{"compound": "AcNp2O8", "space_group": "Cm", "method": "r2SCAN+U", "magnetisation μ0M [T]": 0.066}
{"compound": "Au6Sn2Bi", "space_group": "C2/c", "method": "r²SCAN", "DOS at EF with SOC [per eV per atom]": 0.35}